DFT results

At the r2SCAN level, In_Mg–V_Mg in magnesium monoxide (minimum-energy geometry along the jump path) (remark: a rival form or path lies close; not checked against measurements) shows a relaxation volume (charge state -1, electron reservoir at the VBM) of 8.3 Å^3 and a relaxation volume for q = -1, E_F at the CBM of -1.5 Å^3.
According to LAK on r²SCAN geometries, an O atom (bonded to 3 In and 1 Ga at 1.87 to 2.34 Å) in a-InGaZnO4 at a low density of 5.24 g/cm³ (melt-quench model no. 6, without defects) (remark: such values missed their lab check; a learned potential made the glass) has a ¹⁷O quadrupolar coupling constant C_Q of 1.59 MHz.
At the transition-state theory on r²SCAN+rVV10 level, the ligand transfer F* + Si(CH3)4 → CH3* + SiF(CH3)3, which hands CH3 to a top Si atom (originally bonded to 3 O and 1 F) on SiO2(101) (α-cristobalite) with 4.9 F nm⁻² (1.63 nm² supercell) (remark: this method missed its lab check on barriers) shows a lg(k/s⁻¹) at 150 °C, reactant already adsorbed of -17.9, a lg(k/s⁻¹) at 250 °C, reactant already adsorbed of -12.2 and a lg(k/s⁻¹) at 350 °C, reactant already adsorbed of -8.3.
According to RPBE on r²SCAN geometries, aluminum diffusion by exchange with a vacancy in molybdenum (space group Im-3m, cubic) (occupying the Mo lattice site, associated with a missing Mo atom) (remark: the same calculation in r2SCAN missed its lab check on differences between solutes) has an activation energy of diffusion with equilibrium vacancies of 4.04 eV and an activation energy of diffusion at a fixed vacancy concentration of 1.25 eV.
At the r²SCAN-D4//PBE0-D3(BJ) level, the gas-phase reaction Al(MeCp)(CH3)2 → Al(MeCp) + C2H6 (remark: not checked against measurements) shows a reaction enthalpy Δ_rH at T = 298 K of 69.6 kJ mol⁻¹.
According to HSE06, Cl_O in tetragonal lead titanium oxide (space group P4mm, tetragonal) (1b site, CN = 1 (Ti), d_avg = 1.76 Å) (remark: the host's gap is unsure; this method missed its lab check) has a (+/0) donor level above the valence band of 2.32 eV and a donor ionization energy (+/0) of 0.82 eV.
According to r²SCAN+rVV10, wurtzite-structure Al0.83Sc0.17N with 12.5% of its cation sites occupied by Lu (0 GPa, Al34Sc8Lu6N48 quasirandom supercell, single configuration, one polar domain) (remark: not checked against measurements) has an elastic tensor component C11 of 306 GPa, an elastic tensor component C12 of 150 GPa, an elastic tensor component C13 of 130 GPa, an elastic tensor component C33 of 229 GPa and an elastic tensor component C44 of 101 GPa.
At the r2SCAN level, H_i–O_i in elemental silicon (charge +1, Cs symmetry, local vibrational mode: the 4th highest of 4) shows a fraction of the mode's kinetic energy on a Si atom 1.66 Å from the defect's O atom of 0.41, a fraction of the mode's kinetic energy on a Si atom 1.58 Å from the defect's H atom of 0.35, a mode kinetic energy fraction on the defect O of 0.21 and an angle between ⟨111⟩ and the displacement of the defect O atom of 3 degrees.
According to r²SCAN-D4//ωB97X-D3(BJ), the gas-phase dissociative ionization e⁻ + Ta(NtBu)H2 → Ta(NtBu)H + H⁺ + 2 e⁻ (remark: not checked against measurements; a ground state's spin is unsure; lacks the spin-orbit correction) has a thermodynamic energy threshold E_thr at 0 K of 16.92 eV.
At the r²SCAN+rVV10 level, single Ni adatom on a freestanding 1T-HfSe2 monolayer shows a lowest-energy charge state for a mid-gap Fermi level of 0.00 e.
According to HSE06-D3(BJ)//r²SCAN+rVV10 with a ωB97M-V cluster correction, the etch step (*C)3Si(OH) + H2O(g) → (*C)2Si(OH)2 + *CH (H2O breaking the Si-C back bond) on 4H-SiC(0001) with all surface Si atoms passivated by one OH each (cell area 0.98 nm²) (remark: r2SCAN+rVV10 missed its lab check on barriers; a higher saddle may lie on the way; on the hexagonally stacked one of this polytype's two terraces; the saddle covers only a later part of the step; the saddle covers only part of the step) has a backward activation energy E_a,b of 1.19 eV.
According to r2SCAN, an In atom (with a share of the trapped electrons; neighbours O at 2.14, 2.15, 2.19, 2.25 and 2.41 Å; nearest metal In at 2.85 Å; 1.7 Å from the defect) at an O vacancy (charge 0; the missing O was bonded to 2 In, 1 Ga and 1 Zn; nearest metals In at 1.5 Å, In at 1.7 Å, Ga at 2.3 Å, Zn at 2.9 Å and Ga at 3.4 Å) in amorphous In-Ga-Zn oxide (In:Ga:Zn = 3:1:2) (remark: a learned potential made the glass; includes a lasting rearrangement of the glass) has a Δn_s in the atomic sphere relative to the same atom without the defect of 0.07.